Simulation summary

According to r²SCAN+rVV10, Ta2PtAl3 (space group P63/mmc) has a volume per atom of 15 Å3/atom.